* 3C-SiC (space group #216), Pt at an interstitial site (Pt_i), q = +2, defect density 1×10²⁰ cm⁻³, without phonon-carrier scattering: HSE06 (partly with r2SCAN force constants) + T-matrix and Boltzmann transport (remark: the same calculation in r2SCAN missed its lab check on dopants that give free carriers; the defect's scattering is probably a little low; may not be converged in the phonon mesh; from a small supercell, whose images affect the defect strongly) relative reduction in κph (300 K) 76 %, excess thermal resistivity at room temperature 5.9 m K/kW
* wurtzite AlN (space group #186), Ti at an interstitial site (Ti_i), charge state +2, 2 unpaired electrons, free-carrier scattering neglected, defect concentration 1 × 10²⁰ cm⁻³, directionally averaged: r2SCAN + T-matrix and Boltzmann transport (remark: this method missed its lab check on dopants that give free carriers; the defect's scattering is probably a little low; leaves out scattering by the defect's spin or reorientation) relative reduction in κph (300 K) 56 %, excess thermal resistivity at room temperature 3.7 m K/kW